According to DFT-LDA, the (11-20) surface of ScS (space group #194) (thickness t = 5.4 Å) has a density of states within about 0.4 eV of the Fermi energy of 0.632 states/eV per atom.
According to DFT (PBEsol), a gold atom occupying a ruthenium lattice site (Au(Ru)) (site 2 of 3) in La2Ru5Si4 (space group #69) (Au doping level: 20%) has a density of states within about 0.4 eV of the Fermi energy of 0.502 states/eV per atom.